{"compound": "orthorhombic magnesium mercury sulfide (MgHg2S3)", "space_group": "Imm2", "system": "Ga_Hg center, 1 in every 10 substituted", "method": "rVV10", "remark": "doubtful: it includes the strain energy of another functional's geometry", "substitution energy [eV]": -0.94}
{"compound": "orthorhombic intermetallic La5Ir2Sn", "space_group": "Fmmm", "system": "Pb_Sn center, 1 in every 4 substituted", "method": "r²SCAN+SOC", "substitution energy [eV]": 0.14}
{"compound": "chalcopyrite CuAlSe2", "system": "Ir_Al center, 1 in every 10 substituted", "method": "MACE-MPA-0 (machine-learned potential)", "substitution energy [eV]": 3.31}
{"compound": "Pd5InGe", "space_group": "P4/mmm", "system": "Au substituting for Pd (12-fold site), 1 in 20", "method": "HSE06", "substitution energy [eV]": 0.25}
{"compound": "rhombohedral barium iridium fluoride (BaIrF6)", "space_group": "R-3m", "system": "K_Ba center, 1 in every 8 substituted", "method": "PET-OMat-S (machine-learned potential)", "substitution energy [eV]": 3.88}
{"compound": "monoclinic lutetium tantalum oxide (LuTaO4)", "space_group": "C2/m", "system": "S_O center (next to 1 Lu and 2 Ta), 1 in every 24 substituted", "method": "r2SCAN", "substitution energy [eV]": 4.12}
{"compound": "tetragonal intermetallic Ti4CoCu3", "space_group": "P4mm", "system": "Ag_Cu center (next to 2 Co, 6 Cu and 6 Ti), 1 in every 12 substituted", "method": "PET-OMAD-S (machine-learned potential)", "substitution energy [eV]": 0.48}
{"compound": "tetragonal magnesium aluminum selenide (MgAl2Se4)", "space_group": "P-42m", "system": "In_Al center, 1 in every 8 substituted", "method": "r2SCAN", "substitution energy [eV]": 0.78}
{"compound": "tetragonal intermetallic WFe2Ni", "space_group": "P4/mmm", "system": "Al_Fe center, 1 in every 16 substituted", "method": "r2SCAN", "substitution energy [eV]": -0.10}
{"compound": "trigonal PbSi2C3", "space_group": "P3m1", "system": "P_Si center (site 1 of 4), 1 in every 12 substituted", "method": "PBEsol+D3(BJ)", "remark": "doubtful: it includes the strain energy of another functional's geometry", "substitution energy [eV]": 1.64}
{"compound": "Pt2PdAl", "space_group": "P4/mbm", "system": "Ir substituting for Pt, 1 in 16", "method": "BEEF-vdW", "remark": "doubtful: it includes the strain energy of another functional's geometry", "substitution energy [eV]": 0.54}
{"compound": "Ta5Mo", "space_group": "P-3m1", "system": "V substituting for Mo, 1 in 6", "method": "PBEsol", "substitution energy [eV]": 0.54}
{"compound": "double perovskite Ba2NiOsO6", "system": "S_O center, 1 in every 24 substituted", "method": "HSE06", "remark": "doubtful: it includes the strain energy of another functional's geometry", "substitution energy [eV]": 2.17}
{"compound": "tetragonal hafnium titanium nitride (HfTi4N4)", "space_group": "I4/m", "system": "Bi_Ti center, 1 in every 16 substituted", "method": "r²SCAN+SOC", "remark": "doubtful: it includes the strain energy of another functional's geometry", "substitution energy [eV]": 8.49}
{"compound": "orthorhombic strontium tin oxide (SrSnO3)", "space_group": "Imma", "system": "C_O center (3-fold site), 1 in every 18 substituted", "method": "r²SCAN+D3(BJ)", "substitution energy [eV]": 7.87}
{"compound": "CaScSe2", "space_group": "P4/mmm", "system": "Na substituting for Ca, 1 in 8", "method": "r2SCAN", "substitution energy [eV]": 0.86}
{"compound": "tetragonal intermetallic HfNb2Mo", "space_group": "P4/mmm", "system": "Cr_Nb center, 1 in every 16 substituted", "method": "HSE06", "substitution energy [eV]": 1.89}
{"compound": "chalcopyrite AgAlSe2", "space_group": "I-42d", "system": "S substituting for Se, 1 in 16", "method": "BLYP", "remark": "doubtful: it includes the strain energy of another functional's geometry", "substitution energy [eV]": -0.24}
{"compound": "tetragonal intermetallic Ag3Cu5", "space_group": "P4mm", "system": "Ni_Ag center (site 2 of 3), 1 in every 12 substituted", "method": "PET-OMat-S (machine-learned potential)", "substitution energy [eV]": 0.07}
{"compound": "D022 TaPd3", "space_group": "I4/mmm", "system": "Ni substituting for Ta, 1 in 9", "method": "PBEsol", "substitution energy [eV]": 2.06}
{"compound": "orthorhombic intermetallic ScTiNi", "space_group": "Pnma", "system": "Ta_Sc center, 1 in every 8 substituted", "method": "PBEsol", "substitution energy [eV]": 0.79}
{"compound": "Li4MoO5", "space_group": "P-1", "system": "Br substituting for O (site 2 of 5), 1 in 20", "method": "PBEsol", "substitution energy [eV]": 3.62}
{"compound": "monoclinic Y4CuSeS2", "space_group": "P2/m", "system": "P_Se center, 1 in every 4 substituted", "method": "HSE06", "substitution energy [eV]": 0.27}
{"compound": "AuCu6Sn5", "space_group": "P-6m2", "system": "Pt substituting for Cu (site 1 of 3), 1 in 18", "method": "r2SCAN", "remark": "doubtful", "substitution energy [eV]": -1.33}
{"compound": "monoclinic lanthanum copper silicide (La2CuSi2)", "space_group": "C2/m", "system": "Sb_Si center (3-fold site), 1 in every 12 substituted", "method": "PBEsol", "substitution energy [eV]": -0.10}
{"compound": "stannite Cu2CdSnSe4", "space_group": "I-42m", "system": "Ge substituting for Se, 1 in 16", "method": "HSE06", "remark": "doubtful: it includes the strain energy of another functional's geometry", "substitution energy [eV]": 2.87}
{"compound": "monoclinic tantalum tungsten molybdenum silicide (Ta2WMo2Si3)", "space_group": "C2/c", "system": "Hf_Ta center, 1 in every 8 substituted", "method": "PBEsol", "substitution energy [eV]": -0.20}
{"compound": "tetragonal LaYCu2O2Te2", "space_group": "P4mm", "system": "Br_Te center (site 1 of 2), 1 in every 8 substituted", "method": "HSE06", "remark": "doubtful: it includes the strain energy of another functional's geometry", "substitution energy [eV]": 0.78}
{"compound": "Ti3IrO", "space_group": "I4/mcm", "system": "Sb substituting for Ir, 1 in 8", "method": "HSE06", "substitution energy [eV]": 1.81}
{"compound": "chalcopyrite CuAlS2", "space_group": "I-42d", "system": "P substituting for Al, 1 in 8", "method": "MACE-MPA-0 (machine-learned potential)", "substitution energy [eV]": 3.87}
{"compound": "monoclinic Sr6SeTe5", "space_group": "C2/m", "system": "Cl_Te center (site 1 of 3), 1 in every 15 substituted", "method": "r²SCAN+D3(BJ)", "remark": "doubtful", "substitution energy [eV]": -0.10}
{"compound": "monoclinic intermetallic TiIrAu", "space_group": "C2/m", "system": "Ni_Ir center, 1 in every 12 substituted", "method": "r²SCAN+rVV10", "substitution energy [eV]": 0.41}